Compound; Symmetry; Theory; Vibrational free energy F_vib at T = 50 K [meV/atom]; Vibrational free energy F_vib at T = 100 K [meV/atom]; Vibrational free energy F_vib at T = 200 K [meV/atom]; Vibrational free energy F_vib at T = 298 K [meV/atom]; Vibrational free energy F_vib at T = 600 K [meV/atom]; Vibrational free energy F_vib at T = 1000 K [meV/atom]
Chevrel-phase Mo₆S₈Sr; -; r²SCAN; 42; 39; 25; 2; -112; -322
C₆H₇NS; Pc, monoclinic; r2SCAN+rVV10; 218; 217; 212; 204; 162; 71
MgTe; P4₂/mnm, tetragonal; r2SCAN+rVV10; 28; 22; -3; -38; -188; -447
Y3RhO6; R-3; r²SCAN; 62; 61; 52; 36; -51; -222
As₄GeSi₂; I4̄2m, tetragonal; r²SCAN; 39; 36; 19; -7; -129; -350
GeHf₃; P4₂/n, tetragonal; r²SCAN; 24; 18; -5; -41; -192; -454
LuO₃Sc; P6₃cm, hexagonal; r²SCAN; 64; 62; 53; 37; -50; -222
GaSb₃SnZn; Imm2, orthorhombic; r2SCAN+rVV10; 23; 17; -8; -45; -201; -468
CsRbS₃V; C2/m, monoclinic; r2SCAN+rVV10; 32; 26; 2; -33; -180; -435
Ag₂GeS₄Zn; Pmn2₁, orthorhombic; r²SCAN; 34; 29; 8; -23; -161; -402
In2O3; Pbca; r²SCAN; 60; 59; 49; 31; -60; -237
InTe; Fm3̄m, cubic; r2SCAN+rVV10; 13; 4; -30; -76; -262; -568